crystal, case, theory, longest Mo-Cl bond length within the adsorbate [Å]
Mo((CH3)3CN)2Cl2 adsorbed on Mo(110) precovered with 11.4 H per nm², 1.75 nm² cell, rev-vdW-DF2, 2.72